Computed values

We ran DFT-PBE on the neutral Sc vacancy (V_Sc) (site 2 of 2) in tetragonal Sc3Y2N5 (#139) (50-atom supercell, elemental reference states) and found that its formation energy is 8.44 eV.

We ran DFT-PBE on neutral Ga on the As site (Ga_As) (next to 1 Al and 3 Ga) in trigonal Ga2AlAs3 (#156) (54-atom supercell, elemental reference states) and found that its formation energy is 2.20 eV.

When neutral As on the Al site (As_Al) (next to 3 As and 1 P) in tetragonal Al5PAs4 (#82) (30-atom supercell, elemental reference states) is calculated with DFT-r2SCAN (remark: doubtful: it includes the strain energy of another functional's geometry), the formation energy is 2.79 eV.

We ran PBE+D3 on the neutral Se vacancy (V_Se) (6-fold site) in laitakarite (Bi4Se3) (supercell size: 28 atoms, chemical potential limit: Se-rich) (remark: doubtful: it includes the strain energy of another functional's geometry) and found that its formation energy is 2.01 eV.

When a neutral Ti vacancy in HfTiO4 (I-4m2) (30-atom cell, from the pure elements) is calculated with DFT-PBEsol, the formation energy is 15.83 eV.

When the neutral P vacancy (V_P) in cubic Al4As3P (#215) (32-atom supercell, elemental reference states) is calculated with DFT-PBE (remark: doubtful: it includes the strain energy of another functional's geometry), the formation energy is 4.32 eV.

When neutral Ga on the Mg site (Ga_Mg) in inverse spinel magnesium gallate (#74) (28-atom supercell, elemental reference states) is calculated with MACE-MPA-0 (machine-learned potential), the formation energy is 2.44 eV.

When a neutral S vacancy in TlInS2-II (R-3m) (28-atom cell, from the pure elements) is calculated with revPBE (remark: doubtful: it includes the strain energy of another functional's geometry), the formation energy is 2.02 eV.

We ran MACE-MPA-0 (machine-learned potential) on a neutral S self-interstitial (S_i) in orthorhombic Al4GeSiS10 (#31) (32-atom supercell, elemental reference states) and found that its formation energy is 0.55 eV.

When neutral Ag on the Cd site (Ag_Cd) in hexagonal Ag3Cd (#194) (supercell size: 24 atoms, chemical potential limit: Ag-rich) is calculated with DFT (LDA) (remark: doubtful: it includes the strain energy of another functional's geometry), the formation energy is 0.17 eV.

When a neutral Al self-interstitial (Al_i) in tetragonal Pb4Al2TaNbO12 (#139) (40-atom supercell, elemental reference states) is calculated with SevenNet-0 (machine-learned potential), the formation energy is 1.29 eV.

We ran DFT-PBE on a neutral Si vacancy in willemite-II Si3N4 (I-43d) (28-atom cell, Si-rich) (remark: doubtful: it includes the strain energy of another functional's geometry) and found that its formation energy is 9.85 eV.

We ran rev-vdW-DF2 on the neutral Cr vacancy (V_Cr) (site 1 of 2) in trigonal CrCl3 (chromium(III) chloride) (#153) (supercell size: 24 atoms, chemical potential limit: Cl-rich) and found that its formation energy is 0.65 eV.

We ran LAK on the neutral Si vacancy (V_Si) (8-fold site) in C49 titanium disilicide (#63) (supercell size: 30 atoms, chemical potential limit: Si-rich) (remark: doubtful: it includes the strain energy of another functional's geometry) and found that its formation energy is 1.13 eV.

When the neutral O vacancy (V_O) in zircon-type BNbO4 (36-atom supercell, elemental reference states) is calculated with DFT-PBE (remark: doubtful: it includes the strain energy of another functional's geometry), the formation energy is 5.01 eV.

When the neutral N vacancy (V_N) (site 3 of 3) in rhombohedral AlSc4N5 (#166) (40-atom supercell, elemental reference states) is calculated with DFT-PBE, the formation energy is 3.48 eV.

When a neutral Ge interstitial in hexagonal FeGe (P6/mmm) (36-atom cell, Ge-rich) is calculated with PET-OMat-S (machine-learned potential), the formation energy is 1.55 eV.

When the neutral O vacancy (V_O) (site 2 of 3) in monoclinic GeSi2O6 (#5) (36-atom supercell, elemental reference states) is calculated with DFT-PBEsol (remark: doubtful: it includes the strain energy of another functional's geometry), the formation energy is 5.33 eV.

We ran PET-OMAD-S (machine-learned potential) on the neutral As vacancy (V_As) (4-fold site) in tetragonal Zn4ZrP2As2 (#123) (36-atom supercell, elemental reference states) and found that its formation energy is 2.65 eV.

We ran PBE+D3(BJ) on the neutral Te vacancy (V_Te) in hexagonal Ga2TeSe (#187) (32-atom supercell, elemental reference states) (remark: doubtful) and found that its formation energy is 2.22 eV.

We ran DFT-PBEsol on a neutral Mg-on-Cd antisite in MgCdF4 (P4/mmm) (24-atom cell, from the pure elements) and found that its formation energy is -3.65 eV.

When a neutral Se vacancy in Mo2S3Se (P-3m1) (36-atom cell, from the pure elements) is calculated with DFT-PBE (remark: doubtful: it includes the strain energy of another functional's geometry), the formation energy is 2.02 eV.

We ran DFT (LDA) on neutral Te on the S site (Te_S) in hexagonal WMoS2Te2 (#187) (24-atom supercell, elemental reference states) (remark: doubtful: it includes the strain energy of another functional's geometry) and found that its formation energy is 1.29 eV.

When the neutral O vacancy (V_O) (site 3 of 3) in tetragonal SiO2 (silica) (#119) (supercell size: 30 atoms, chemical potential limit: O-rich) is calculated with RPBE (remark: doubtful: it includes the strain energy of another functional's geometry), the formation energy is 4.81 eV.